First-principles data

orthorhombic silver aluminium oxide, phosphorus substitutional on oxygen (P_O) (3-fold site), 1 in 16 / HSE06 / cell length a: 5.399 angstrom / length of lattice vector b: 7.105 angstrom / lattice parameter c: 5.571 angstrom / mean distance between the dopant and its 2 nearest neighbours: 2.323 angstrom / atomic volume change ΔΩ/Ω_0: 3.858 %
α-PbO2-type SnO2 (space group Pbcn), Au substituting for Sn, 1 in 8 / HSE06 / cell length a: 4.698 angstrom / length of lattice vector b: 5.698 angstrom / lattice parameter c: 5.287 angstrom / mean distance between the dopant and its 6 nearest neighbours: 2.075 angstrom / atomic volume change ΔΩ/Ω_0: -0.032 %